{"compound": "K3Rh(C2O4)2Cl2·4H2O", "space_group": "C2/m, monoclinic", "system": "free carriers (electrons)", "method": "HSE06 + SOC", "remark": "The electrons are so heavy that they may hop rather than move in bands, which the calculation assumes", "600 K Seebeck coefficient when doped to 1e+18 carriers per cubic centimeter [μV/K]": -744, "600 K Seebeck coefficient when doped to 1e+19 carriers per cubic centimeter [μV/K]": -546, "600 K Seebeck coefficient when doped to 1e+20 carriers per cubic centimeter [μV/K]": -346, "600 K Seebeck coefficient when doped to 1e+21 carriers per cubic centimeter [μV/K]": -132}